{"compound": "chlorinated monoclinic HfO2(-111), with 9.2 Cl per nm²", "system": "ligand transfer Cl* + HCOOH → HCOO* + HCl, which hands HCOO to a top Hf atom (originally bonded to 4 O and 3 Cl), 1.31 nm² cell", "method": "rev-vdW-DF2//r²SCAN+rVV10", "remark": "not checked against measurements; includes the strain of a crowded layer", "reaction energy (from the separated reactants to the separated products, in the surface's lowest form found) [eV]": -0.36}
{"compound": "a-SiO₂ (4.1 OH/nm²)", "system": "band of the Si-O stretch of OH bonded to Si (mixed with the bend of OH bonded to Si; motion of the slab's own bonds; the higher in wavenumber of 2 such; one mode per cell) at the reacting site before the step O-H* + Hf(NEtMe)4 → O-Hf(NEtMe)3* + HNEtMe, simulation cell of 1.5 nm²", "method": "r²SCAN+rVV10", "remark": "such values missed their lab check in r2SCAN+rVV10; one small patch, and a learned potential made the glass", "harmonic wavenumber [cm-1]": 1063}
{"compound": "CaF₂(111) slab", "system": "reaction Ca* + 2 F* + 2 CO(g) → Ca vacancy + CaF2(CO)2(g) at a top Ca atom (originally bonded to 7 F), cell area 1.52 nm²", "method": "RPBE//r²SCAN+rVV10", "remark": "not checked against measurements", "overall reaction energy per atom removed [eV]": 4.26}
{"compound": "Ta/TaSi₂(10-12) (adatom, Si-terminated surface, preadsorbed SiCl at 2.6 nm⁻²)", "system": "A = 1.53 nm²", "method": "RPBE//rev-vdW-DF2", "remark": "the same calculation in rev-vdW-DF2 missed its lab check on clean surfaces", "formation energy (against Ta(s)) [eV]": 0.44, "change in adsorption energy from the clean surface (positive if weaker) [eV]": -0.30}
{"compound": "germanium", "system": "sulfur at a substitutional site (S_Ge), at the measured lattice, charge 0, C3v symmetry, local vibrational mode: the only one, 2-fold degenerate", "method": "DFT-r2SCAN", "remark": "the structure may be metastable in r2SCAN; may depend on the cell's size and k-points", "harmonic wavenumber [cm-1]": 301}
{"compound": "monoclinic ZrO2", "space_group": "P21/c", "system": "Al on Zr's site next to C on O's site, charge +1, on the O site with 3 Zr at 2.05 to 2.16 Å, atom: C with 2 O at 1.44 to 1.49 Å, 1 Al at 1.92 Å and 1 Zr at 2.39 Å, part of the defect", "method": "r²SCAN ΔSCF", "remark": "such values missed their lab check; less sure, as charge may have moved towards the hole", "core-level C 1s binding-energy shift (relative to interstitial C at charge +4) [eV]": -7.31, "final-state (screening) part of the C 1s shift (relative to interstitial C at charge +4) [eV]": -0.97}
{"compound": "hydroxylated (001) surface of anatase TiO₂ with 4.7 terminal OH groups per nm²", "system": "Hf atom (bonded to 4 I, and to 2 O of the surface) of intact adsorbed HfI4, adsorbed at an areal density of 0.78/nm²", "method": "r²SCAN+rVV10", "remark": "the real surface's full reconstruction is left out", "shortest bond length Hf-I [Å]": 2.75, "longest bond length Hf-I [Å]": 2.92, "shortest bond length Hf-O (to the surface) [Å]": 2.07, "longest bond length Hf-O (to the surface) [Å]": 2.08, "height above the adsorbate-free surface's top heavy atom [Å]": 1.1}
{"compound": "initially bare Si(100), with buckled dimers (p(2×2)), then modified (added HBr: 0.8 per nm²)", "system": "recoil ejection of SiBr from the surface, kick along the outward normal to the group SiBr as a whole, which has 3 Si-Si bonds to the surface and whose Si lies 2.09 Å below the highest atom, 1.18 nm² cell at 0 K, one trajectory after a recoil of 17.86 eV", "method": "r²SCAN molecular dynamics", "force pulling the SiBr back (at 74.77 fs) [eV/Å]": 1.69, "force pulling the SiBr back (at 89.33 fs) [eV/Å]": 1.11, "force pulling the SiBr back (at 102.41 fs) [eV/Å]": 0.78, "force pulling the SiBr back (at 115.61 fs) [eV/Å]": 0.61}